Simulation summary

We ran RPBE//rev-vdW-DF2 on HCOOH/Mo(321) with 1.2 preadsorbed C6H5C2H5 per nm² (1.67 nm² cell, PhEt: ethylbenzene) (remark: the same calculation in rev-vdW-DF2 missed its lab check on clean surfaces) and found that its adsorption energy, with more negative values meaning stronger binding is -0.95 eV.

We ran RPBE-D3//r2SCAN+rVV10 on acetylacetone (enol) adsorbed on AlN(0001), with three F for every four top Al atoms (undissociated, 1.00 molecules/nm²) (remark: not checked against measurements; the slab has an unscreened polarization field; a bond of the surface opens) and found that its Ead (negative values indicate attraction to the surface) is -3.48 eV.

When AlH3(N(CH3)3) on the Ru(0001) surface at an F precoverage of 11.8 per nm² (in-plane cell area 1.02 nm²) is calculated with rev-vdW-DF2 (remark: this method missed its lab check on clean surfaces; an adsorbed state may be short-lived; it may split as it lands), the adsorption energy, with more negative values meaning stronger binding is -4.33 eV.

We ran RPBE-D3//r2SCAN+rVV10 on CH4 adsorbed on fluorinated wurtzite ZnO(0001), with 5.6 bridging F per nm² (undissociated, 0.92 molecules/nm²) (remark: not checked against measurements; the slab has an unscreened polarization field) and found that its Ead (negative values indicate attraction to the surface) is -0.37 eV.